First-principles data

tetragonal Pb₄Fe₃O₈Cl [P4/mmm], under 6 GPa | r2SCAN | (V − V0)/V0: -5.471 %
trigonal TlCuBrI [P3m1] | PBEsol | lowest zone-center optical phonon frequency (negative if imaginary): 19.37 cm⁻¹
tetragonal Co₄Rh [I4/m] | PBEsol+DMFT | largest persistent d-electron local moment in the paramagnet: 0.694 μB | largest equal-time local magnetic moment of any d shell: 1.622 μB | mass enhancement factor: 2.069
monoclinic ordered Ge₀.₆Sn₀.₄Se₀.₄Te₀.₆ [C2/m] | PET-OMat-S (machine-learned potential) (remark: without LO-TO splitting) | maximum zone-center phonon frequency (no LO-TO splitting): 139 cm⁻¹